compound & space group & method & result \\
\hline
perovskite IrSrO3 & No. 62 & HSE06 & calculated smallest valence-to-conduction band separation at the same k-point 0.61 eV \\
SrZnFeP2O8 & No. 2 & HSE06 & calculated smallest valence-to-conduction band separation at the same k-point 3.82 eV \\
Mg3Cu2Si4O14 & No. 15 & HSE06 & calculated smallest valence-to-conduction band separation at the same k-point 2.21 eV; bandgap calculated with spin–orbit coupling (SOC) 2.15 eV \\
YCaRbCl6 & No. 163 & HSE06 & calculated smallest valence-to-conduction band separation at the same k-point 6.89 eV; bandgap calculated with spin–orbit coupling (SOC) 6.85 eV \\
BiLaO4 & No. 88 & GW (G₀W₀@r2SCAN) & calculated smallest valence-to-conduction band separation at the same k-point 3.00 eV; QP renormalization factor Z_VBM 0.72; quasiparticle renormalization factor Z at the CBM 0.78; bandgap calculated with spin–orbit coupling (SOC) 2.97 eV; calculated SOC-corrected minimum direct gap 3.02 eV \\
La3Si2O7Cl3 & No. 4 & HSE06 & calculated smallest valence-to-conduction band separation at the same k-point 6.65 eV; bandgap calculated with spin–orbit coupling (SOC) 6.42 eV \\
UPaO4 & No. 123 & HSE06 & calculated smallest valence-to-conduction band separation at the same k-point 0.39 eV \\
NaTl2AlBr6 & P-3m1 & HSE06 & calculated smallest valence-to-conduction band separation at the same k-point 4.35 eV; bandgap calculated with spin–orbit coupling (SOC) 4.26 eV; calculated SOC-corrected minimum direct gap 4.26 eV \\
Bi2La4O9 & No. 1 & HSE06 & calculated smallest valence-to-conduction band separation at the same k-point 3.82 eV; bandgap calculated with spin–orbit coupling (SOC) 3.47 eV; calculated SOC-corrected minimum direct gap 3.68 eV \\
TiAu2Te3 & No. 12 & r2SCAN+rVV10 & calculated smallest valence-to-conduction band separation at the same k-point 0.10 eV; bandgap calculated with spin–orbit coupling (SOC) 0.08 eV \\
C5H6NO3P & No. 33 & HSE06 & calculated smallest valence-to-conduction band separation at the same k-point 4.74 eV; bandgap calculated with spin–orbit coupling (SOC) 4.71 eV \\
Rh3LiCs2F12 & No. 166 & HSE06 & calculated smallest valence-to-conduction band separation at the same k-point 3.46 eV; bandgap calculated with spin–orbit coupling (SOC) 3.31 eV; calculated SOC-corrected minimum direct gap 3.31 eV \\
IrLiNaCl6 & No. 163 & HSE06 & calculated smallest valence-to-conduction band separation at the same k-point 1.19 eV \\
Ni2P2Se3S3 & No. 1 & HSE06 & calculated smallest valence-to-conduction band separation at the same k-point 2.68 eV \\
Li3PaU3S8 & R-3m & HSE06 & calculated smallest valence-to-conduction band separation at the same k-point 0.19 eV \\
MoAg3Cl7 & No. 8 & HSE06 & calculated smallest valence-to-conduction band separation at the same k-point 1.19 eV \\